Calculated properties

formula & space group & case & experimental value & functional & remark & result \\
\hline
orthorhombic CsLa$_2$CuS$_4$ & Cmcm & - & - & an optimally tuned hybrid (PBE-based, with a spin-orbit correction) & - & calculated energy difference ΔE$_g$ between the smallest direct and fundamental band gaps using the optimally tuned (OT) hybrid 0.05 eV \\
tetragonal Ti$_2$FeCu$_2$ & I4/mmm & - & - & PBEsol & the magnetic order is undecided & maximum on-site magnetic moment 0.74 μB; magnetization 0.05 T; magnitude of the spin polarisation of the Fermi-level density of states 14 %; energetic preference for ferromagnetism over the lowest-lying alternative ordering 1 meV per magnetic atom \\
monoclinic CuAuI$_4$ & P2/c & - & - & HSE06 & - & calculated minimum vertical gap between the valence and conduction bands 0.78 eV; theoretical density 5.54 g/cc; energy relative to competing phases 17 meV atom⁻¹ \\
cubic Ca$_3$PCl$_3$ & Pm-3m & - & - & PBE & - & theoretical density 2.30 g/cc; energy relative to competing phases -33 meV atom⁻¹; cohesive energy E$_c$ 3.98 eV per atom \\
tetragonal KNaVF$_6$ & P4/nmm & - & - & r2SCAN & - & theoretical density 2.69 g/cc; energy relative to competing phases 1 meV atom⁻¹; cohesive energy E$_c$ 4.52 eV per atom \\
1T-titanium disulfide & - & - & electronic permittivity = 13.7 (in the basal plane, infrared reflectivity) & r2SCAN & - & high-frequency dielectric constant ε$_∞$ (r2SCAN) 16.10 \\
K2NiCl6 & Fm-3m & - & - & r²SCAN+rVV10 & - & theoretical density 2.72 g/cc; cohesive energy E$_c$ 2.91 eV per atom \\
orthorhombic VW$_2$CrB$_6$ & Amm2 & - & - & r2SCAN & - & calculated E$_{gap}$ 0.00 eV \\
monoclinic Mn$_3$Al$_2$Si$_4$ & C2 & double counting: fixed, kelvin: 600 & - & PBEsol+DMFT at 600 K with a fixed double counting, paramagnetic & - & DMFT bandgap E$_g$ in the PM phase 0.0 eV; ratio of the DMFT effective mass to the band mass 1.6; DMFT-calculated electronic heat capacity coefficient per f.u. 26.3 mJ/(mol K²); maximum persistent local magnetic moment along one axis in the paramagnetic state (DMFT) 0.5 μB; largest instantaneous local magnetic moment along one axis from DMFT 1.90 μB \\
Ca2Mg2As2O & I4/mmm & - & - & r²SCAN+rVV10 & - & formation enthalpy -1.77 eV per atom \\
K2NiF5 & P4/mmm & transition: Néel & - & r²SCAN linear response & - & Curie-Weiss temperature from linear response -364 K \\
monoclinic sodium trithiocarbonate & C2/c & - & - & r2SCAN & - & volume 25.6 Å3/atom \\
tetragonal Fe$_2$CoPdN & P4/mmm & - & - & r2SCAN & - & maximum on-site magnetic moment 2.84 μB; magnetization 0.00 T; magnitude of the spin polarisation of the Fermi-level density of states 0.0 %; energetic preference for ferromagnetism over the lowest-lying alternative ordering -59 meV per magnetic atom \\
trigonal lanthanum digermanide & P-3m1 & - & LaGe2 (α-ThSi2 type, I41/amd): density = 7.059 g/cm³ (pycnometric) & PBE & - & theoretical density 6.46 g/cc; energy relative to competing phases 40 meV atom⁻¹; cohesive energy E$_c$ 4.55 eV per atom; total density of states (TDOS) at E$_F$ 0.70 per eV per atom \\
monoclinic Y$_2$MgVO$_6$ & P2$_1$/c & - & - & r²SCAN+U & - & volume 11.1 Å3/atom \\
rhombohedral MgNiTc$_2$O$_6$ & R3 & - & - & r²SCAN+U & - & volume 10.6 Å3/atom \\